DFT results

VASP (PBE) and PyCCE predicts that the NV defect in diamond (charge state −1, back Si, 0.5% C-13, 10% Si-29) has a nuclear memories per centre of 0.241, a Ramsey time T2* of 4.38 µs and a Hahn-echo time T2 of 1.92 ms.